Crystal  Space group  Method  Remark  Result
Rb2FCl  P4/mmm, tetragonal  LDA  -  atomic volume 27.6 Å³/atom
MoSi3C4  P3m1  PET-MAD-S 1.6 (machine-learned potential)  -  E_form -0.05 eV atom⁻¹
ordered Ca0.5Sr0.5SnO3  P4/mmm, tetragonal  PBEsol  -  atomic volume 13.2 Å³/atom
Hf2PbSiO8  I-4m2, tetragonal  PBEsol  -  computed band gap Eg 1.91 eV
RbTiOSe  Pmm2, orthorhombic  SevenNet-0 (machine-learned potential)  doubtful: it relaxed to a cell whose proportions differ from the given one's by over 8%  E_form -1.66 eV atom⁻¹
TePBr  P-6m2, hexagonal  PBE+D3(BJ)  -  E_form 0.31 eV atom⁻¹
PtPdSi2  Pmn21  LDA  doubtful: it includes the strain energy of another functional's geometry  E_form -0.66 eV atom⁻¹
Ag2NiSn  Fm-3m, cubic  PW91  -  density of states within about 0.2 eV of the Fermi energy 0.539 states/eV per atom; ⟨vF⟩ 5.975 10⁵ m/s